Ag3NiCl8 (space group P-3) by r²SCAN+U → crystallographic density D_x 3.81 g/cm^3, energy relative to the most stable decomposition products 27 meV atom⁻¹
RbInS2 (space group I4/mcm) by r2SCAN meta-GGA → crystallographic density D_x 3.94 g/cm^3